When Ag2CuSnTe4 (space group I-42m) is calculated with HISS, the calculated band gap is 0.00 eV.